DFT results

- ordered WTe₁.₅S₀.₅ [No. 8]: r²SCAN+rVV10 mean electron mass 0.62 electron masses
- TiW6 [C2/m], (110) surface, 4.3 Å film: DFT (PBEsol) mean distance to the nearest neighbour 2.490 Å, distance between the film's outermost nuclei 3.140 Å, shortest distance between two atoms 2.444 Å
- Hf₂Ti₂CN [No. 6]: PET-OMAD-S (machine-learned potential) energy of formation -1.04 eV per atom
- Na₂H₆SnO₆ [No. 148], freestanding sheet, 1 layer: PBE0@PBE computed band gap 6.39 eV